Crystal	Symmetry	Case	Theory	Remark	Result
rutile TiO2	-	Ga_Ti-V_O pair	HSE	sensitive to the host's soft mode	complex binding energy (positive means attraction) for Fermi level at the host's own trapped hole's level 0.27 eV; complex binding energy (positive means attraction) for Fermi level in the middle of the gap 0.29 eV; complex binding energy (positive means attraction) for Fermi level at the host's own trapped electron's level 0.07 eV; complex binding energy (positive means attraction) for neutral pair from neutral constituents 3.05 eV
bixbyite In2O3	Ia-3	Sn on In's site next to interstitial F	HSE	Sn_In–F_i(+1) is lower with its parts further apart; F_i can rearrange into a lower defect	complex binding energy (positive means attraction) for Sn_In^+1 + F_i^0 → (Sn_In-F_i)^+1 -0.13 eV
monoclinic HfO2	P21/c, no. 14	V_Hf-V_O pair	HSE	the host may rearrange around v_Hf–v_O(+2); a lower state of v_Hf–v_O(+2) may be missing; v_Hf(+1) can rearrange into a lower defect; the host may rearrange around v_Hf(+1); a lower state of v_Hf(+1) may be missing	complex binding energy (positive means attraction) for Fermi level at the host's own trapped hole's level -0.05 eV
B1 MgO	-	Na_Mg-Sc_Mg pair	PBE0	-	complex binding energy (positive means attraction) for Na_Mg^-1 + Sc_Mg^+1 → (Na_Mg-Sc_Mg)^0 0.51 eV